First-principles data

When a slab model of the orthorhombic Pca21 ZrO2 (010) surface (free-standing, 5 cation layers) (polar axis ∥ c, adsorbate-free) is calculated with HSE06 on r2SCAN+rVV10 geometries (remark: not checked against measurements; it may have no barrier to the lower form; only metastable; the k-mesh can miss a band edge), the IP (surface with the higher vacuum level) is 7.99 eV, the IE (lower-E_vac face) is 7.93 eV, the E_vac − E_CBM at the surface with the higher vacuum level is 3.21 eV, the E_EA on the low-vacuum-level side of the slab is 3.15 eV and the computed E_gap (counting any surface states) is 4.78 eV.
When a free-standing (-111) film of 3 cation layers cut from monoclinic (P21/c) Hf0.5Zr0.5O2 (Hf and Zr in alternate planes, with 4 × (O replaced by 2 F) on each face per 44 Å² cell) is calculated with HSE06 on r2SCAN+rVV10 geometries (remark: this method missed its lab check; the k-mesh can miss a band edge), the IP (bulk VBM, average of both sides) is 10.65 eV.
We ran r2SCAN+rVV10 on a freestanding (111)-oriented monoclinic HfO2 (P21/c) thin film with a thickness of 5 cation layers (1 O per face in a 49 Å² surface unit cell, each replaced with 2 Cl) (remark: not checked against measurements; the k-mesh can miss a band edge) and found that its E_vac − E_VBM averaged over both surfaces is 7.60 eV, its E_vac − E_CBM averaged over both faces is 3.63 eV and its computed E_gap (counting any surface states) is 3.97 eV.